Q: What does hybrid DFT (HSE06) give for the SnSr2S3 (001) surface in C2/c (slab thickness = 11.9 Å)?
A: The calculated band gap E_g is 2.49 eV.

Q: What does SCAN0 give for CdZn2S2Se in Cmc21?
A: The calculated band gap E_g is 3.54 eV.

Task: estimate the r2SCAN0 result for Au3AgCa2Si2S8 in P2.
Answer: calculated band gap E_g 2.76 eV

Task: estimate the HISS result for the Zn4CdSe2Te3 (010) surface in Cm (slab thickness = 4.2 Å).
Answer: calculated band gap E_g 3.44 eV